r2SCAN+rVV10 run on free-standing 2H-phase WSe2 monolayer with one Se atom replaced by NH2 (remark: such values missed their lab check) finished: (1-/0) charge transition level below the CBM = -0.24 eV
r2SCAN on HSE06 geometries run on baddeleyite (ZrO2), Os_{Zr} defect, charge +2, spin 1, about C1 symmetry, nucleus: Zr with 7 O at 2.04 to 2.27 Å, 3.46 Å from the atom with the most spin (remark: not checked against measurements) finished: CQ(⁹¹Zr) = -27.8 MHz
ωB97M-V/SMD//B3LYP-D4 run on scission of the Si-O bond of Si(OH)3-OSi(CH3)3 by acid hydrolysis with H3O⁺ in aqueous medium, with Si(OH)3-OSi(CH3)3 a cluster model of a silylated oxide or low-k film, associative pathway, 3 additional explicit waters, etchant concentration 1 mol/L (remark: this method missed its lab check; probably too high, as the hydronium must stay beside the bond) finished: largest free energy barrier at 25 °C measured from the reactants or any preceding minimum = 89.3 kJ mol⁻¹, log10 of the Eyring rate constant per bond (s⁻¹) at 25 °C and 1 M etchant = -2.8, log_10 of the per-bond second-order Eyring rate constant (M⁻¹ s⁻¹) at 25 °C in the dilute limit = -2.8
r2SCAN+rVV10 on rescaled rev-vdW-DF2 geometries run on interstitially dissolved silicon just under the stepped (211) face of rhodium, areal silicon concentration 1.4 nm⁻², lowest-energy configuration with the atom 2.15–4.3 Å below the surface (remark: the same calculation in rev-vdW-DF2 missed its lab check on pure metals; the slab may have a lower magnetic state; metastable, as a structure with a displaced host atom lies over 1 eV lower) finished: absorption energy (Si taken from solid Si, negative if exothermic) = 1.69 eV, energy with respect to surface-adsorbed Si = 4.08 eV
hybrid DFT (HSE06) run on β-Si3N4 (P63/m), vanadium (V, which isn't a vacancy) on Si's site, charge -2, spin 3/2, about Cs symmetry, nucleus: V with 4 N at 1.98 to 2.00 Å, part of the defect and with the most spin finished: net spin within the atom's Voronoi cell = 2.498 electrons, site-projected net spin of s character (PAW sphere) = 0.016 electrons, Np↑ − Np↓ in the atom's PAW sphere = 0.032 electrons, integrated d spin density inside the atomic PAW sphere = 2.379 electrons
harmonic transition-state theory on rev-vdW-DF2 run on fragmentation of surface-bound Ir(cyclo[C(CH2CH2)CHCHCHCH])(cod) into Ir(cod) and cyclo[C(CH2CH2)CHCHCHCH] adsorbates on iridium (100), cod: 1,5-cyclooctadiene (remark: this method missed its lab check on barriers; an adsorbate's ring lies on the surface, and has nearly left its metal; close to its periodic image, so may depend on the cell's size; the barrier may be far too high, as the path may not begin at the reactant's lowest pose; no saddle, as the path falls straight to the products) finished: log10 of the rate constant of the forward reaction in s⁻¹ at 200 °C = 6.9, log10 of the rate constant of the forward reaction in s⁻¹ at 300 °C = 7.9, log10 of the rate constant of the forward reaction in s⁻¹ at 400 °C = 8.6
hybrid DFT (HSE06) run on wurtzite AlN (No. 186), Sn_{Al} defect, charge 0, spin 1/2, about Cs symmetry, nucleus: N with 3 Al at 1.85 to 1.88 Å and 1 Sn at 2.16 Å, 2.16 Å from the atom with the most spin, mean of 3 alike (remark: this charge is never the stable one) finished: Np↑ − Np↓ in the atom's PAW sphere = 0.097 electrons
DFT (r2SCAN) run on luzonite-type Ga0.75Al0.25As, Ag_{i} defect, chemically ordered alloy (remark: the guest may have taken a host atom's site) finished: Bader charge on Ag for defect charge state q = -1 = 0.02 e
hybrid DFT (HSE06) run on self-trapped holes (a peroxide at charge +2) in amorphous Ga-Zn oxide (Ga:Zn = 1:1), VBM-site average, EF = E_CBM, vs. defect-free film (remark: a learned potential made the glass; not checked against measurements, and a related check on crystals missed) finished: E_f (q = +2) = 4.42 eV
transition-state theory with Eckart tunneling on CCSD(T)//ωB97X-D3(BJ) run on homogeneous gas-phase protolytic reaction between WOCl4 and HBr producing WOBrCl3 and HCl (remark: the same calculation in ωB97M-V missed its lab check on rates; its basis overbinds saddles with such heavy atoms, so the barrier is probably too low) finished: common logarithm of the high-pressure limiting rate coefficient in cm³ molecule⁻¹ s⁻¹ at 100 °C = -18.9, common logarithm of the high-pressure limiting rate coefficient in cm³ molecule⁻¹ s⁻¹ at 200 °C = -17.7, common logarithm of the high-pressure limiting rate coefficient in cm³ molecule⁻¹ s⁻¹ at 300 °C = -16.9, common logarithm of the high-pressure limiting rate coefficient in cm³ molecule⁻¹ s⁻¹ at 400 °C = -16.3
DFT (r2SCAN) run on amorphous In-Ga-Zn-O (In:Ga:Zn = 1:3:6), Zn atom (bonded to 4 O; 2.81 Å from the defect) at an O vacancy holding two H (charge 0; as two H on metals; the missing O was bonded to 1 Ga and 3 Zn; nearest metals Ga at 1.6 Å, Zn at 2.1 Å, Zn at 2.2 Å, Zn at 2.7 Å and Zn at 3.4 Å) (remark: such values missed their lab check; a learned potential made the glass) finished: ⁶⁷Zn NQCC (C_Q) = 10.8 MHz, asymmetry ηQ of the quadrupole coupling tensor = 0.81
DFT (LDA) run on bilayer of GaSe-type GaInS2 (S-In-Ga-S from the bottom) on SnSe2 sliding from AbC AccA to AbC BaaB stacking, registry given bottom first, anions in caps, strained to a shared lattice constant a (remark: not checked against measurements; the LDA lacks long-range dispersion) finished: interlayer binding energy (in AbC AccA stacking) = 10.18 meV/Å²
HSE06-D3(BJ)//r2SCAN+rVV10 with a CCSD(T) cluster correction run on (100) germanium with a 2×1 dimer reconstruction and every dimer atom singly H-terminated, etch step (*Ge)2(*GeH)GeH + Br(g) → (*Ge)2(*GeH)Ge• + HBr(g) (Br• taking H), 1.28 nm² slab model (remark: not checked against measurements; the path is probably at a poor site; without the halogen atom's spin-orbit coupling) finished: relative energy of the separated products (separated reactants = 0) = -0.69 eV, E(adsorbed products) − E(separated reactants) = -0.92 eV
ωB97M-V/SMD//B3LYP-D4 run on the aqueous cleavage of the Si-N bond of Si(NH2)2(OH)-N(SiH3)2 (a cluster model of silicon nitride) by H3PO4 with H3O⁺, 3 further explicit waters, etchant at 1 mol/L, its parts already together, associative path (remark: this method missed its lab check; probably overstates the barrier, as another protonated group would leave first; ωB97M-V's Si-N barriers are far below those from measured etch rates) finished: gas-phase electronic contribution to the activation free energy at 25 °C = 12.3 kJ mol⁻¹, implicit solvation contribution to the free energy barrier at 25 °C = 32.2 kJ mol⁻¹, vibrational zero-point term in the activation Gibbs energy at T = 25 °C = -9.5 kJ mol⁻¹, ΔH‡_thermal (25 °C, excl. ZPE) = -2.5 kJ mol⁻¹, -TΔS term in the Gibbs free energy barrier at 25 °C = 6.3 kJ mol⁻¹
r2SCAN+rVV10 run on ferroelectric Pca2_1 HfO2(001) film sandwiched between Ti-terminated TiN(111) electrodes under short-circuit conditions, 8 cation planes thick, rock-salt TiN strained to fit the film, abrupt single-domain model, polarization counted from cubic fluorite, with 1/2 O removed for each outermost cation at its top interface (remark: not checked against measurements; electrons in the film probably pin an interface's barrier; such voltages were far off in lab checks, mostly with the wrong sign) finished: built-in potential at zero displacement field (top minus bottom electron barrier) = -0.36 V
r2SCAN+rVV10 run on bare (-111) surface of monoclinic HfO2, surface O atom (bonded to 3 Hf, and to Zr of the adsorbate; 0.4 Å below the adsorbate-free surface's top heavy atom) beside intact adsorbed ZrCp(NMe2)3, θ = 0.76 nm⁻² finished: shortest O–Hf bond = 2.19 Å, longest O–Hf bond length = 2.32 Å, distance from surface O to the bonded Zr atom of the adsorbate = 2.52 Å
PBE0-D3(BJ)//ωB97X-D3(BJ) run on gas-phase protolysis RuCp2 + CH3SH → Ru(CH3S)Cp + CpH (remark: the same calculation in ωB97M-V missed its lab check on transition metals' reaction enthalpies) finished: ΔH_rxn at 298 K = 206.5 kJ mol⁻¹
rev-vdW-DF2 run on CHOH adsorbed on Mo(110) precovered with 1.7 (CH3)3CN per nm², 1.75 nm² cell (remark: this method missed its lab check on clean surfaces) finished: ΔE_form with CH4, H2O and H2 gases as the energy reference = 0.92 eV
DFT (r2SCAN) run on amorphous In-Ga-Zn-O (In:Ga:Zn = 4:2:3), Ga atom (bonded to 5 O; 3.54 Å from the defect) at an O vacancy holding one H (charge -1; as H on metal; the missing O was bonded to 1 In, 1 Ga and 1 Zn; nearest metals Ga at 1.8 Å, Zn at 2.5 Å, In at 2.6 Å, Zn at 3.0 Å and In at 3.5 Å) (remark: not checked against measurements; a learned potential made the glass; it may ionize in a larger cell; metals trap two of the electrons, and in HSE06 such forms are almost never as stable as charge +1; without the cell's charged background, about 0.2 eV higher per unit of positive charge; with the core hole its sign may differ) finished: Ga 1s BE shift (initial state only) vs. mean Ga BE of the defect-free film = 0.18 eV, Ga 1s binding energy shift in the initial-state approximation, relative to the same atom without the defect = -0.09 eV
rev-vdW-DF2 run on Si3H8* dissociation into SiH3SiHSiH3* and H* on Si-terminated NbSi2(10-12) with 5.2 preadsorbed I atoms per nm², lateral cell area: 1.53 nm² (remark: this method missed its lab check on clean surfaces' barriers; an adsorbed state may be short-lived; the layer rearranges into a higher form than its reference, and a lower one may exist) finished: activation barrier relative to the adsorbed reactant = 0.39 eV
DFT (r2SCAN) run on NbOI2-type TiOF2 monolayer, relaxed from a polar start (remark: not checked against measurements; the polar form is unstable; another form is lower than the polar one) finished: VBM relative to the vacuum level above = -8.445 eV, conduction band edge with respect to the vacuum level above the slab = -5.081 eV
DFT (PBEsol) run on Tm-substituted Pbca Hf0.5Zr0.5O2 (antipolar orthorhombic), Tm/(all cations) = 6.25%, compensating O vacancy site fraction = 1.56%, no applied stress, one SQS realization with cell contents Hf15Zr15Tm2O63 (remark: not checked against measurements) finished: shortest lattice parameter of the pseudocubic cell = 5.021 Å, middle pseudocubic lattice parameter = 5.084 Å, pseudocubic long-axis length = 5.243 Å
HSE06-D3(BJ)//r2SCAN+rVV10 with a CCSD(T) cluster correction run on α-cristobalite SiO2(101) slab with 4.9 single Si–OH groups per square nanometer of surface, reaction O-H* + NbF5 → O-NbF4* + HF (first ligand exchange), lateral cell size 1.63 nm² (remark: r2SCAN+rVV10 missed its lab check on barriers; the path ends above the lowest product, and the step's own rise may be far lower) finished: largest energy rise from any state to any later state along the reaction coordinate, including product desorption = 1.04 eV
PBEsol (partly with r2SCAN force constants) + T-matrix and Boltzmann transport run on 4H-SiC (P63mc), Er on Si's site, 4H polytype, quasi-cubic (k) Si site, charge +1, 2 unpaired electrons, no free-carrier scattering, 1e20 defects/cm³ (remark: the same calculation in r2SCAN missed its lab check on dopants that give free carriers; the defect's scattering is probably a little low; leaves out scattering by the defect's spin or reorientation; rough, as its electronic state depends on the k-points; sensitive to a small gap between the defect's levels) finished: mode-averaged phonon-defect scattering rate at ν = 2 THz = 29 ns⁻¹, mode-averaged phonon-defect scattering rate at ν = 3 THz = 350 ns⁻¹, mode-averaged phonon-defect scattering rate at ν = 4 THz = 53 ns⁻¹, mode-averaged phonon-defect scattering rate at ν = 6 THz = 52 ns⁻¹, mode-averaged phonon-defect scattering rate at ν = 8 THz = 100 ns⁻¹, mode-averaged phonon-defect scattering rate at ν = 12 THz = 120 ns⁻¹